Simulation summary

formula  case  functional  remark  QCC C_Q for In-115 [MHz]  electric field gradient asymmetry parameter
amorphous InGaZnO4 of low density (5.53 g/cm³)  In atom (bonded to 6 O; 2.72 Å from the defect) at interstitial H (charge +1; as a hydroxyl; nearest metals In at 2.7 Å, In at 2.7 Å, Ga at 2.9 Å, In at 3.6 Å and Ga at 4.0 Å)  r2SCAN  such values missed their lab check, which had only other elements; a learned potential made the glass  217  0.23